First-principles data

compound  symmetry  system  functional  remark  result  lab value
Pt<sub>4</sub>Fe  #87  (1 1 0) surface plane, t<sub>film</sub> = 13.0 Å  DFT-HSE06  -  total magnetic moment per atom 1.1 μ_B/atom  -
BeHgS2  R3m  -  LDA+SOC  -  theoretical smallest direct gap 0.744 eV  -
lanthanum titanium trioxide (LaTiO<sub>3</sub>)  #167  neutral O vacancy, 30-atom host supercell, chemical potentials taken from the elemental phases  DFT-PBEsol  -  formation enthalpy 5.8 eV  -
Cs2MnCl6  Fm-3m  (110) surface, 10.7 Å film  DFT-r2SCAN  -  surface energy 0.1 J/m^2  -
HfZrMoN3  P63mc  C substituting for N (next to 3 Hf and 3 Mo), 1 in 24  DFT-PBEsol  -  near-Fermi-level density of states (DOS, window half-width ≈ 0.4 eV) 0.439 states/eV per atom  -
FeTeO3F  P21/c  (001) surface, 12.3 Å film  DFT-HSE06  not the ground state  average nearest-neighbor distance 1.882 Å; film thickness measured between the outermost atomic centers 10.60 Å; minimum interatomic distance 1.854 Å  -
Ca2IrCuN  P4/mmm  -  DFT-HSE06  -  near-Fermi-level density of states (DOS, window half-width ≈ 0.4 eV) 0.316 states/eV per atom  -
thallium nickelate (TlNiO<sub>3</sub>)  #62  (1 0 0) surface plane, t<sub>film</sub> = 5.3 Å  DFT-HSE06  -  E<sub>vac</sub> − E<sub>VBM</sub> 7.0 eV  -
alpha-cristobalite germanium(IV) oxide  -  Ag-for-Ge substitution, on 1 of 8 sublattice sites  DD-PBE0  doubtful  theoretical largest energy gap near the Fermi level 2.329 eV  undoped GeO2 (rutile, P42/mnm): band gap 4.68 eV
Ga<sub>4</sub>Cu<sub>2</sub>YCa  #38  (1 1 0) surface plane, t<sub>film</sub> = 8.9 Å  r2SCAN+D3(BJ)-ATM  doubtful  near-Fermi-level density of states (DOS, window half-width ≈ 0.2 eV) 0.373 states/eV per atom  -
β-mercury(II) sulfide  #216  Bi-for-S substitution, on 1 of 16 sublattice sites  DFT-r2SCAN  -  length of lattice vector a 5.977 Å; doped-site bond distance d<sub>avg</sub>, averaged over the 4 nearest neighbours 2.781 Å; atomic volume change ΔΩ/Ω<sub>0</sub> 2.465 %  -
NbSeO<sub>5</sub>  #1  neutral Ar interstitial, 28-atom host supercell  DFT-HSE06  -  theoretical largest energy gap near the Fermi level 3.899 eV; theoretical HOMO-LUMO gap 3.899 eV  -
Ag5Al2  R-3m  (10-11) surface, 10.0 Å film  EAM (force field)  doubtful: the cells may differ in a second way, such as a distortion that only some of them made, so their differences needn't come from the stated change  surface energy 1.1 J/m^2  -
Fe<sub>4</sub>As<sub>4</sub>Sb<sub>3</sub>P  #8  -  DFT-HSE06  doubtful: it includes the strain energy of another functional's geometry  energy of mixing ΔE<sub>mix</sub> (reference states: FeAsP and FeAsSb, both in space group P2/m) -1.980 meV per atom  -
Fe2PdPtTe8  C2/m  -  TM  -  total magnetic moment per atom 0.1 μ_B/atom  -
ZnV<sub>7</sub>  #166  Mg-for-Zn substitution, on 1 of 4 sublattice sites  DFT-r2SCAN  -  near-Fermi-level density of states (DOS, window half-width ≈ 0.4 eV) 1.167 states/eV per atom  -
AlB<sub>6</sub>N<sub>7</sub>  #5  -  DFT-HSE06  -  length of lattice vector a 8.268 Å; b lattice parameter 3.720 Å; c-axis length 5.882 Å  -
Pb<sub>4</sub>Sb<sub>2</sub>O  #107  -  DFT-r2SCAN  -  V/N 29 Å³/atom  -
AgMgCl<sub>3</sub>  #11  (1 1 0) surface plane, t<sub>film</sub> = 13.1 Å  DFT-HSE06  -  E<sub>vac</sub> − E<sub>VBM</sub> 7.6 eV  -
CoPt3  Pm-3m  -  PBEsol+DMFT  -  maximum PM-phase persistent d-shell moment 1.673 μ_B; max. d-shell μ<sub>inst</sub> 1.952 μ_B  -
VWZr<sub>2</sub>C<sub>4</sub>  #160  (11-20) surface plane, t<sub>film</sub> = 7.9 Å  HSE12s  doubtful: it includes the strain energy of another functional's geometry  surface energy 2.9 J/m^2  -
KCl<sub>2</sub>  #12  (0 1 0) surface plane, t<sub>film</sub> = 4.3 Å  HSE12  -  theoretical smallest direct gap 4.714 eV  -
Ni<sub>5</sub>Fe  #65  (0 1 0) surface plane, t<sub>film</sub> = 15.6 Å  DFT (LDA)  -  theoretical band-gap energy 0.0 eV  -
copper(I) tetracyanoborate (CuBC<sub>4</sub>N<sub>4</sub>)  #215  Ti-for-Cu substitution, on 1 of 4 sublattice sites  OFR2  doubtful: it includes the strain energy of another functional's geometry  substitution energy E<sub>sub</sub> -0.4 eV  -
Ni<sub>7</sub>Cr  #187  Pd-for-Ni substitution (site 3 of 3), on 1 of 21 sublattice sites  DFT-HSE06  -  near-Fermi-level density of states (DOS, window half-width ≈ 0.4 eV) 0.336 states/eV per atom; spin polarization near E<sub>F</sub> -3.23 %; total magnetic moment per cell 29.56 μ_B; largest atomic spin magnetic moment 3.585 μ_B  -
aluminium diboride (AlB<sub>2</sub>)  #191  (10-11) surface plane, t<sub>film</sub> = 18.3 Å  HISS  doubtful  work function 4.3 eV  -
SrCa4Mg  -  (110) film, about 8 Å thick (on the ordered crystal's own axes), with La for the outermost Ca  rMS-RPBEl  -  theoretical band-gap energy 0.0 eV  -
CoMn<sub>2</sub>Cr  #123  neutral antisite Cr on the Co sublattice, 32-atom host supercell, chemical potentials taken from the elemental phases  MACE-MPA-0 (machine-learned potential)  -  formation enthalpy 0.5 eV  -
Ga<sub>6</sub>NiCa  #123  Al-for-Ga substitution (9-fold site), on 1 of 24 sublattice sites  DFT-r2SCAN  -  substitution energy E<sub>sub</sub> -0.2 eV  -
YbCu2  P63/mmc  neutral Cu-on-Yb antisite, 36-atom cell  DFT-r2SCAN  -  mean outward relaxation of the nearest neighbours around the defect -0.053 Å; largest displacement of a host atom 0.222 Å  -
Cu<sub>2</sub>Ge  #129  -  DFT-PBEsol  -  V/N 13 Å³/atom  -
LaSc2Ga4  Immm  (100) surface, 8.1 Å film  PET-MAD-S 1.6 (machine-learned potential)  -  surface energy 1.4 J/m^2  -